With HSE06 on r²SCAN+rVV10 geometries, we obtain for wurtzite AlN with 4.17% Cr on the cation sublattice (stress-free, one quasi-random Al46Cr2N48 cell, uniform polarization reversal through the layered hexagonal structure) a calculated VBM–CBM gap (at the transition state) of 2.73 eV.
Calculations on antipolar orthorhombic Pbca Hf0.5Zr0.5O2 with an yttrium cation fraction of 6.25% and a compensating oxygen-vacancy concentration of 1.56% of O sites (clamped to the polar phase's (001) plane at 0% biaxial strain, in its own lowest orientation, one quasi-random Hf15Zr15Y2O63 cell) with HSE06 on r²SCAN+rVV10 geometries (remark: not checked against measurements) yield a calculated VBM–CBM gap (counting any defect levels) of 5.02 eV.
With HSE, we obtain for wurtzite BeO with 33.3% Zn on the cation sublattice (stress-free, one quasi-random Be32Zn16O48 cell) (remark: this method missed its lab check) a calculated VBM–CBM gap (counting any defect levels) of 5.28 eV.
Calculations on Lu-doped rocksalt Al0.83Sc0.17N with 12.5% of the cation sites substituted (stress-free, one quasi-random Al34Sc8Lu6N48 cell) with LDA (remark: the same calculation in HSE06 missed its lab check) yield a calculated VBM–CBM gap (counting any defect levels) of 0.97 eV.